Calculated properties

MgCd2Se3 (P-3m1, #164)
functional: HSE06
lattice constant a: 3.972 Å
lattice constant c: 9.732 Å
density: 6.071 g/cm³
mean distance to the nearest neighbour: 2.794 Å
shortest distance between two atoms: 2.757 Å

MnFe2Al (I4/mmm, #139), substitutional Sn on the Al site, sublattice concentration 1/8
functional: PBEsol
lattice constant a: 3.980 Å
lattice constant c: 5.648 Å
mean distance from the doped site to its 8 nearest neighbours: 2.508 Å
change in volume per atom: 2.095 %

Fe7Co (Pmmm), Au substituting for Co, 1 in 4
functional: PBEsol
lattice constant a: 2.807 Å
lattice constant b: 3.986 Å
lattice constant c: 7.989 Å
mean distance from the doped site to its 8 nearest neighbours: 2.537 Å
change in volume per atom: 2.386 %

TiGe3O8 (Pmmm)
functional: r2SCAN
lattice constant a: 2.881 Å
lattice constant b: 6.317 Å
lattice constant c: 6.336 Å

Zr4GaB (P4/mcc, #124)
functional: r2SCAN
lattice constant a: 6.405 Å
lattice constant c: 5.398 Å
density: 6.682 g/cm³
mean distance to the nearest neighbour: 2.646 Å
mean distance from B to its 10 nearest neighbours: 2.648 Å

Ag2CuSiS4 (I-4)
functional: PBEsol
lattice constant a: 5.496 Å
lattice constant c: 10.32 Å

Ti3AlC2 (P63/mmc), Ge substituting for C, 1 in 16
functional: r2SCAN
lattice constant a: 3.102 Å
lattice constant c: 18.70 Å
mean distance from the doped site to its 6 nearest neighbours: 2.341 Å
change in volume per atom: 2.569 %

Cs3Li2Br5 (Cm)
functional: r2SCAN
lattice constant a: 7.570 Å
lattice constant b: 25.33 Å
lattice constant c: 4.400 Å